Simulation summary

[r2SCAN on HSE06 geometries] rutile (titania), F–F complex (FO–FO), charge +1, spin 1/2, about C1 symmetry, nucleus: O with 3 Ti at 1.88 to 2.03 Å, 2.03 Å from the atom with the most spin (remark: this charge is never the stable one): net unpaired spin inside the atomic Voronoi polyhedron = 0.009 electrons
[r2SCAN+rVV10] bare (110)-oriented W, band of the antisymmetric C-H stretch of CH3 bonded to N (mixed with the C-H stretch of CH3 bonded to Si and W; 2 modes per cell) at the reacting site after the step SiMe3(NMe2) → SiMe3* + NMe2*, 1.1 nm² cell (remark: the product may have lower forms): average length of the stretching bonds = 1.099 angstrom, longitudinal interatomic force constant (Cartesian IFC) of the bond = 28.3 eV/Å², fraction of the band's vibrational character from the assigned motion = 76 %
[HSE] near-interface Ga vacancy in a pseudomorphic Al0.25Ga0.75N/GaN(0001) heterostructure, 4.2 Å into the Al0.25Ga0.75N from interface 1, the Ga face, (0001), of GaN against Al0.25Ga0.75N (remark: one site in one model; a metastable level; the defect moves or rebonds away from this site; this method missed its lab check): Fermi level position above the GaN VBM where the stable charge state changes between +3 and +2 = 1.06 eV
[r²SCAN] interstitial H near the interface of pseudomorphic In0.5Ga0.5P on GaAs(001), 5.3 Å into the In0.5Ga0.5P from interface 1, bonded to 1 P at charge +1, bonded to 1 Ga at charge -1, Fermi level at the VBM of GaAs, against H2 molecules (remark: one site in one model; not checked against measurements): E_form(q = 0) = 1.76 eV
[r2SCAN on r2SCAN+rVV10 geometries] adsorbate-free Cu (111) facet, intact adsorbed SiF3, coverage 1.14 per nm²: work function with the adsorbate present = 5.57 eV
[PBE0-D3(BJ)/SMD//B3LYP-D4] Si-Si bond scission of the silicon model cluster SiH3-SiH3 by F⁻ in water, 2 further explicit waters, etchant at 1 mol/L, associative path (remark: this method missed its lab check; the change with temperature is unreliable; rough, as its top isn't a saddle): log10 of the Eyring rate constant per bond (s⁻¹) at 80 °C and 1 M etchant = -0.6
[HISS] interstitial H near the SiO2/Si(111) interface, 2.0 Å into the amorphous SiO2 from interface 1, bonded to 1 O at charge +1, bonded to 1 Si at charge -1, Fermi level at the VBM of Si, against H2 molecules (remark: one site in one model; its depth differs with its charge; not checked against measurements): E_form(q = -1) = 2.41 eV
[GGA-PBEsol] α-cristobalite SiO2(101) with a single-silanol density of 4.9 nm⁻², band of the O-H stretch of hydrogen-bonded OH bonded to Hf and Si (mixed with the O-H stretch of hydrogen-bonded OH bonded to Si; one mode per cell) at the reacting site after the step O-HfI3* + H2O → O-HfI2(OH)* + HI (earlier: HfI4 binds at O-H and loses I as HI), 1.6 nm² cell (remark: not checked against measurements; the product may have lower forms): infrared intensity per cell for polarization perpendicular to the surface = 330 km/mol
[r²SCAN] Ru (P63/mmc), F-F pair (F off-centre on a vacant Ru site), 96-site supercell, 3.73 Å apart, on lattice sites 3.79 Å apart, sharing no host neighbours, each F beside 3 Ru: change in relaxation volume upon pair formation = 0.0 Å^3, maximum displacement d_max of the host atoms = 0.08 angstrom, Bader charge on F = -0.68 e, d_min(F–Ru), lower of 2 distinct values = 2.12 angstrom, shortest F-Ru interatomic distance, higher of 2 distinct values = 2.16 angstrom, F displacement from the ideal lattice site (smaller of 2 distinct values) = 0.72 angstrom
[r²SCAN] amorphous 1:2:1 indium-gallium-zinc oxide, O atom (bonded to 2 In and 1 Zn; 3.03 Å from the defect) at an O vacancy (charge +2; the missing O was bonded to 2 In, 1 Ga and 1 Zn; nearest metals In at 2.3 Å, In at 2.5 Å, Ga at 2.5 Å, Zn at 2.5 Å and In at 3.3 Å) (remark: not checked against measurements; a learned potential made the glass; without the cell's charged background, about 0.2 eV higher per unit of positive charge; with the core hole its sign may differ): initial-state ΔBE(O 1s) vs. the O mean in the defect-free film = -0.20 eV, initial-state O 1s core-level binding energy shift relative to the same atom in the defect-free structure = 0.45 eV
[HSE] wurtzite AlN (P63mc), Zn on Al's site next to Zn on Al's site, in its lowest form at each charge (remark: not checked against measurements): (0/-) level relative to the valence band maximum = 0.71 eV, pressure coefficient of the (0/-1) charge transition level with respect to the valence band edge = -3 meV/GPa, pressure coefficient of the depth of the (0/-1) charge transition level below the conduction band edge = 47 meV/GPa
[binary-encounter-Bethe (BEB) theory on G0W0 levels//ωB97X-D3(BJ)] gaseous SnF(NH2)3, name: triamidofluorotin (remark: not checked against measurements): total electron ionization cross section at 12 eV = 0.466 Å², total electron ionization cross section at 15 eV = 1.60 Å², total electron ionization cross section at 20 eV = 4.20 Å², total electron ionization cross section at 30 eV = 8.17 Å², total electron ionization cross section at 50 eV = 11.7 Å², total electron ionization cross section at 70 eV = 12.7 Å²
[B3LYP-D4/C-PCM] second transition state in the aqueous cleavage of the Si-Ge bond of Si(GeH3)3-GeH3 (a cluster model of SiGe) by F⁻ with NH4⁺, 3 further explicit waters, etchant at 1 mol/L, its parts already together, associative path; at this point: Si-Ge breaks: Si-Ge bond distance (bond to the leaving group) = 3.692 angstrom, imag. freq. (abs. value) = 62 cm^-1
[PBE0-D3(BJ)/SMD//B3LYP-D4] cleavage of the Si–O bond by H3PO4 in water for the Si(OH)3-OSi(OH)3 cluster model of SiO2, 1 further explicit water, etchant at 1 mol/L, associative path (remark: this method missed its lab check; the change with temperature is unreliable): log10 of the Eyring rate constant per bond (s⁻¹) at 80 °C and 1 M etchant = 0.9, log10 of the Eyring rate constant per bond (s⁻¹) at 160 °C and 1 M etchant = 1.2
[HISS + transition-state theory with a kT/h prefactor] near-interface C dangling bond with three Si neighbours in SiO2 on the polar 4H-SiC surfaces, 0.8 Å into the 4H-SiC from interface 2, the C face, (000-1), of 4H-SiC against SiO2, total charge 0, reaction: C• + NH3 → C-NH2 + H (remark: one path at one site in one model; not checked against measurements): log₁₀ of the forward reaction rate (s⁻¹) including zero-point energy at 125 °C = -10.3, log₁₀ of the forward reaction rate (s⁻¹) including zero-point energy at 400 °C = -0.6, log10(k_rev/s⁻¹) with zero-point energy correction at 125 °C = -0.5, log10(k_rev/s⁻¹) with zero-point energy correction at 400 °C = 5.2
[B2GP-PLYP-D3(BJ)//ωB97X-D3(BJ)] the gas-phase dissociative ionization e⁻ + SiCl2(NMe2) → SiCl2 + NMe2⁺ (rearranged) + 2 e⁻ (remark: not checked against measurements): thermochemical threshold at 0 K = 8.07 eV